Calculated properties

W3MoSe8 (Pmm2) (+1.5% biaxial strain in the (010) plane) was studied in PBE+D3(BJ), where its volume equals 20.3 Å³ per atom.

Within PET-OMAD-S (machine-learned potential), Cd4SSe2Te (Cm) is found to have a volume of 28.6 Å³ per atom.

Within DFT-PBE, Li2BaSe2 (I4/mmm) (remark: doubtful) is found to have a mean electron mass of 0.48 electron masses.

Within DFT-PBE, CsRbBr2 (R-3m) is found to have a shear modulus (Hill average) of 5.68 GPa, a Young's modulus (Hill average) of 14.54 GPa, an elastic constant C11 of 18.04 GPa, an elastic constant C12 of 6.32 GPa and an elastic constant C13 of 8.58 GPa.

When unstrained CeB6 (CaB6 type, Pm-3m) is measured, the ordered moment is 0.7 μB (for Ce, 1.3 K). cerium hexaboride (CeB6) (Pm-3m) (-0.5% [111] uniaxial strain) was studied in DFT (LDA), where its largest spin moment on one atom equals 0.572 μB.

Within DFT (LDA), Ni6BSi2 (P-62m) is found to have a density of states within about 0.2 eV of the Fermi level of 0.438 states/eV per atom.

Tl2Cs2Br3Cl3 (Fmm2) (uniaxial [010] strain of +1.6%, laterally clamped) was studied in DFT-r2SCAN, where its mean distance to the nearest neighbour equals 2.964 Å, its shortest distance from Cl to its first shell of neighbours equals 2.613 Å and its longest distance from Cl to its first shell of neighbours equals 2.984 Å.

Within PW91, CuCaO2 (P4/mmm) (+2.4% biaxial strain parallel to (001)) is found to have a volume of 12.5 Å³ per atom.

Within DFT-PBEsol, VOTe (Cmmm) (at the lattice parameters of VOSe) is found to have a net moment of 0.29 μB per atom.

AlBAsSb (Pmm2) was studied in PET-OMat-S (machine-learned potential), where its lowest optical phonon at the zone centre (negative if imaginary) equals 96.10 cm⁻¹.

boron subphosphide (B6P) (R-3m) (-1% biaxial strain parallel to (10-10)) was studied in CHGNet 0.3.0 (machine-learned potential), where its energy relative to the unstrained cell equals 1.343 meV/atom and its mean in-plane stress, positive in tension equals -2.381 GPa.

Within DFT-PBEsol, GaTi2 (P6_3/mmc) (at a pressure of 5 GPa) is found to have a density of states within about 0.2 eV of the Fermi level of 1.107 states/eV per atom.